According to GGA-PBE, the (101) surface of PtRh (space group P4/mmm) (6.8-Å-thick slab) has a surface formation energy of 1.80 J m-2.

According to GGA-PBE, a B-for-N substitution (B_{N}) in MoTiN₂ (space group P3̄m1) (substituted fraction x = 1/18) has a density of electronic states g(E) within roughly 0.4 eV on either side of the Fermi level of 0.435 states/eV per atom.